Simulation summary

Crystal  Symmetry  System  Theory  Remark  ΔE_sub [eV]
La₂Pt₂In  P4/mbm, no. 127  Pb dopant on an In site (Pb_In), 1 in 6  r2SCAN  -  -0.01
Hf₂IrSi₂  C2/m, no. 12  Zn dopant on a Si site (Zn_Si), 1 in 12  r2SCAN+SOC  doubtful: it includes the strain energy of another functional's geometry  0.93
Sc₂ZnO₄ spinel  -  Cu dopant on a Zn site (Cu_Zn), 1 in 4  PBEsol  -  2.78
PbCdSe₂  C2/m, no. 12  Li dopant on a Pb site (Li_Pb) (site 1 of 2), 1 in 12  r2SCAN  -  -0.58
D022 NbPd₃  I4/mmm, no. 139  Re dopant on a Pd site (Re_Pd) (site 1 of 2), 1 in 27  PET-OMat-S (machine-learned potential)  -  1.19
Nb3Rh  Pm-3n  Ti substituting for Nb, 1 in 24  r2SCAN+SOC  -  -0.35
Ga₂AlB₂As₅  R3m, no. 160  Cd dopant on a Ga site (Cd_Ga) (site 2 of 2), 1 in 6  HSE06  -  1.65
La₃Se₄  I-43d, no. 220  I dopant on a Se site (I_Se), 1 in 16  PBEsol  -  1.54
enargite Cu₃AsS₄  -  Pd dopant on an As site (Pd_As), 1 in 4  optB88-vdW  doubtful: it includes the strain energy of another functional's geometry  0.08
Zr₂VCN₂  P3m1, no. 156  Fe dopant on a vanadium site (Fe_V), 1 in 4  PBEsol  -  2.19
ZrB₂  P-3m1, no. 164  Mo dopant on a Zr site (Mo_Zr), 1 in 18  r2SCAN+D3(BJ)-ATM  -  2.64
beta-MgMoO₄  -  Ag dopant on a Mg site (Ag_Mg) (site 1 of 2), 1 in 4  PBEsol  -  6.56
ZrMoN₂  Pnma, no. 62  O dopant on a N site (O_N) (next to 3 Mo and 3 Zr), 1 in 16  PBEsol  -  -1.15
ZnO  P3m1, no. 156  Ga dopant on a Zn site (Ga_Zn) (site 6 of 6), 1 in 18  r2SCAN+SOC  -  -0.04
MoAl5  R-3c  In substituting for Mo, 1 in 8  r2SCAN+SOC  -  3.95
CsCl-type RuSi  Pm-3m  Rh substituting for Si, 1 in 16  r2SCAN  -  2.09
Sn₂GeSi₃N₈  C2/m, no. 12  In dopant on a Si site (In_Si) (6-fold site), 1 in 6  HSE06  doubtful: it includes the strain energy of another functional's geometry  4.46
Zn5SSe4  I-4  I substituting for Se, 1 in 16  r2SCAN  -  2.33
cooperite (PtS)  -  Bi dopant on a Pt site (Bi_Pt), 1 in 16  WC  -  1.03
RbScTe₂  R3m, no. 160  Sb dopant on a Te site (Sb_Te) (site 2 of 2), 1 in 14  r2SCAN  doubtful  2.12
chalcopyrite CdGeP₂  -  Te dopant on a P site (Te_P), 1 in 16  PET-OMat-S (machine-learned potential)  -  0.42
PdSn6Bi2  P31m  Pb substituting for Bi, 1 in 6  r2SCAN-L  doubtful: it includes the strain energy of another functional's geometry  -0.15
CuIrS₂  P2₁/m, no. 11  Pt dopant on an Ir site (Pt_Ir), 1 in 8  rVV10  doubtful: it includes the strain energy of another functional's geometry  0.61
Sr₅Pd₂In  Fmmm, no. 69  Ca dopant on a Sr site (Ca_Sr) (3-fold site), 1 in 20  r2SCAN  -  -0.02